1. W-decorated Σ9 (221)[1-10] symmetric tilt grain boundary in fcc Ir, 1.13 solute atoms per nm²: r2SCAN (remark: this method missed its lab check) segregation energy at the most stable site, relative to the most stable site in bulk Ir (negative = bound) -0.20 eV